Simulation summary

tetragonal intermetallic Ni4MnCu3 (space group I4/mmm, no. 139) by r2SCAN → largest single-site spin moment (m_max) 3.671 Bohr magnetons
trigonal NiGa2S4 (nickel thiogallate) (space group P-3m1, no. 164), 2D slab, 2L by r2SCAN (remark: not the ground state) → largest single-site spin moment (m_max) 1.385 Bohr magnetons
monoclinic manganese tin molybdenum oxide Mn2SnMoO7 (space group Cm, no. 8) by PBE → largest single-site spin moment (m_max) 4.642 Bohr magnetons
PbRuO3 (space group I4/mcm) by HSEsol → largest single-site spin moment (m_max) 1.097 Bohr magnetons
tetragonal strontium nickel tungstate, (100)-oriented surface, film 11.2 angstroms in thickness by HSE06 (remark: not the ground state) → largest single-site spin moment (m_max) 1.686 Bohr magnetons
rhombohedral titanium aluminum gallium oxide TiAlGa2O6 (space group R3, no. 146) by PBE → largest single-site spin moment (m_max) 0.756 Bohr magnetons
tetragonal scheelite BiVO4 (space group I41/a), Cl substituting for O, 12.5% Cl by PBEsol (remark: doubtful: differences from other cells or methods may come from unequal k-meshes, smearings or other settings) → largest single-site spin moment (m_max) 0.619 Bohr magnetons
trigonal magnesium cadmium zinc sulfide MgCd2ZnS4 (space group P3m1, no. 156), substitutional Fe on the Zn site (FeZn), substituted fraction x = 1/4 by r2SCAN → largest single-site spin moment (m_max) 3.444 Bohr magnetons
hexagonal CsNiCl3 (caesium nickel chloride) (space group P63/mmc, no. 194), (11-20)-oriented surface, film 14.2 angstroms in thickness by PBEsol → largest single-site spin moment (m_max) 1.439 Bohr magnetons
tetragonal ferrous telluride (space group P4/nmm, no. 129), 2D slab, 1 ML by PBE+D3(BJ) → largest single-site spin moment (m_max) 1.933 Bohr magnetons
rhombohedral Bi2MnSe2Te2 (space group R-3m, no. 166), 2D slab, 2L by LDA (VWN) → largest single-site spin moment (m_max) 4.200 Bohr magnetons
normal spinel nickel(II) aluminate by RPBE → largest single-site spin moment (m_max) 1.602 Bohr magnetons
orthorhombic ZrFeBiPbO6 (space group Imm2, no. 44) by mBJ → largest single-site spin moment (m_max) 4.073 Bohr magnetons
rhombohedral calcium scandium ruthenium oxide Ca2ScRuO6 (space group R-3, no. 148) by HSE03 → largest single-site spin moment (m_max) 2.177 Bohr magnetons
orthorhombic magnesium cobalt oxide MgCoO2 (space group Pmn21, no. 31), (100)-oriented surface, film 8.2 angstroms in thickness by r2SCAN (remark: not the ground state) → largest single-site spin moment (m_max) 2.426 Bohr magnetons
rutile-type vanadium difluoride, (001)-oriented surface, film 4.9 angstroms in thickness by PBE → largest single-site spin moment (m_max) 2.634 Bohr magnetons
WVS3Se (space group P3m1) by HSE06 → largest single-site spin moment (m_max) 1.013 Bohr magnetons
Mn2PAsS6 (space group Cm), sheet, 1 layer by r2SCAN → largest single-site spin moment (m_max) 3.584 Bohr magnetons
Cr2BrCl5, 2D slab by PBE+rVV10L+U → largest single-site spin moment (m_max) 2.996 Bohr magnetons
Ga2AlN3 (space group P3m1), neutral Ga vacancy (site 1 of 4), 48-atom cell by PBEsol+D3(BJ) → largest single-site spin moment (m_max) 0.596 Bohr magnetons
cubic manganese indium oxide MnIn2O4 (space group Fd-3m, no. 227) by PBEsol → largest single-site spin moment (m_max) 4.375 Bohr magnetons
CuCrBr4 (space group P2/m), sheet, 1 layer by HSE06 → largest single-site spin moment (m_max) 2.987 Bohr magnetons
Sn2Se3S, substitutional Ga on the Sn site (GaSn) (next to 6 Se) in a sheet, substituted fraction x = 1/12 by r2SCAN → largest single-site spin moment (m_max) 0.056 Bohr magnetons
trigonal indium aluminum arsenide In2AlAs3 (space group P3m1, no. 156), neutral Al-site vacancy (VAl) (site 1 of 2), supercell size: 48 atoms by PBE → largest single-site spin moment (m_max) 0.174 Bohr magnetons